CaRu₂BGe₂ [#123] / r²SCAN / N(E) within ~0.2 eV of EF: 0.331 states/eV per atom